DFT results

perovskite SrHfO₃ with 1 Bi and 1 K for Sr per 8 formula units, min-energy config. found, stress = 0, SG Pm by r²SCAN+rVV10 (remark: not checked against measurements) => mean bond length of Hf 2.078 Å, shortest bond of Hf 2.031 Å, effective coordination number of Hf 6, largest displacement of Hf from its ideal site 0.05 Å, largest displacement of O from its ideal site 0.52 Å